DFT results

When the cleavage of the Si–H bond in the SiH(SiH3)(OH)–H cluster model of silicon by F⁻ in aqueous solution (3 further explicit waters, etchant at 1 mol/L, associative path) is calculated with ωB97M-V/SMD//B3LYP-D4 (remark: this method missed its lab check; no saddle was found, so a constrained structure stands in for it), the ΔG‡(TS1) vs. separated reactants (Si–F formation, 25 °C) is 48.0 kJ mol⁻¹.
We ran rev-vdW-DF2//r²SCAN+rVV10 on the etch step (*Si)(*SiH)SiI2 → the surface without it + SiI2(g) (SiI2 leaving; once the site has reacted with 1 HI) on H-covered Si(110) with one adatom bound to each topmost Si (1.25 nm² cell) (remark: r2SCAN+rVV10 missed its lab check on barriers; its electronic state is in doubt) and found that its kinetic barrier is 1.12 eV and its reverse barrier height measured from the adsorbed product state is 0.94 eV.